{"compound": "monoclinic ZrO2", "space_group": "P21/c", "system": "C on O's site next to Y on Zr's site, charge 0, spin 1/2, on the O site with 3 Zr at a mean 2.09 Å, about C1 symmetry, nucleus: Zr with 7 O at 2.04 to 2.28 Å, 3.17 Å from the atom with the most spin", "method": "PBEsol on HSE06 geometries", "⁹¹Zr quadrupole coupling constant CQ [MHz]": -29.4, "net unpaired spin inside the atomic Voronoi polyhedron [electrons]": 0.015}
{"compound": "HfZrO4", "space_group": "Pc", "system": "La on Hf's site next to interstitial H, polar orthorhombic phase, Hf and Zr in alternate (001) planes, charge -1, spin 1/2, about C1 symmetry, nucleus: Zr with 7 O at 2.03 to 2.30 Å, 3.53 Å from the atom with the most spin", "method": "DD-PBE0 on HSE06 geometries", "remark": "not checked against measurements; this charge is never the stable one; the sign means little, as η is near 1", "⁹¹Zr quadrupole coupling constant CQ [MHz]": 21.8}